Simulation summary

## ScAlIrO6 (P-31c), at 300 K
r²SCAN results
phonon thermal conductivity in the a direction inside one 100 nm grain: 7.2 W/mK
κ$_{L}$ along b in a single 100 nm grain: 7.2 W/mK
single-grain lattice thermal conductivity κ$_{l}$ (c axis, 100 nm grain): 5.2 W/mK

## BaCu$_{2}$SiSeS$_{3}$ (P1)
r²SCAN results
remark: signs depend on the cell's orientation
d12 coefficient for second-harmonic generation: 3.67 pm/V
d14 coefficient for second-harmonic generation: -0.92 pm/V
d33 coefficient for second-harmonic generation: -0.42 pm/V
d32 coefficient for second-harmonic generation: 0.17 pm/V

## NaCl-type terbium monophosphide
r2SCAN with spin–orbit coupling results
remark: The undoped crystal's own electrons and holes change the coefficient by 10 μV/K or more up to 10²⁰ per cm³ at 300 K, up to 10²¹ at 600 K and up to 10²¹ at 900 K, and the second set's often at heavier doping and lower temperature too. Those values, of which some even have their sign reversed, hang on the overlap, and on giving electrons and holes the same relaxation time. r2SCAN can close a real gap. In the DFT code and without spin-orbit coupling, HSE06 gives these bands no gap
intrinsic σ/τ at 300 K: 75 ×10¹⁸ per Ω m s
intrinsic σ/τ at 600 K: 77 ×10¹⁸ per Ω m s
intrinsic σ/τ at 900 K: 80 ×10¹⁸ per Ω m s

## zircon (ZrSiO$_{4}$), at 600 kelvin
r²SCAN results
phononic part of the thermal conductivity for heat flow along the crystallographic a axis: 9.7 W/mK
lattice thermal conductivity along the b axis: 9.7 W/mK
κ$_{L}$ along c: 12 W/mK

## Ba$_{2}$Mn$_{2}$Sb$_{2}$O (P6$_{3}$/mmc)
r2SCAN+rVV10 results
remark: without LO-TO splitting
maximum zone-center phonon frequency (no LO-TO splitting): 598 cm^-1

## AgBi$_{2}$RhO$_{6}$ (R3), electron transport
r2SCAN with spin–orbit coupling results
remark: The undoped crystal's own electrons and holes change the coefficient by 10 μV/K or more up to 10¹⁹ per cm³ at 300 K, up to 10²⁰ at 600 K and up to 10²⁰ at 900 K, and the second set's often at heavier doping and lower temperature too. Those values hang on the gap, and on giving electrons and holes the same relaxation time. r2SCAN usually makes a gap too narrow. HSE06 gives these bands a gap of 0.86 eV
Seebeck coefficient (1e+18 cm⁻³ doping, 900 K): -100 μV K⁻¹
Seebeck coefficient (1e+19 cm⁻³ doping, 900 K): -105 μV K⁻¹
Seebeck coefficient (1e+20 cm⁻³ doping, 900 K): -143 μV K⁻¹
Seebeck coefficient (1e+21 cm⁻³ doping, 900 K): -136 μV K⁻¹

## PbTeO3 (P41)
r²SCAN results
energy above hull (E$_{hull}$): 0.0 meV atom⁻¹
cohesive energy per atom: 3.94 eV/atom
crystal density: 7.37 g/cc
DFT+SOC formation energy: -1.143 eV/atom
measured: PbTeO3 (cubic): density 7.39 g/cm³ (directly measured density)

## LiBaAs (P$\bar{6}$m2)
r2SCAN+rVV10 and r2SCAN results
effective LO phonon energy ħω_LO: 21 meV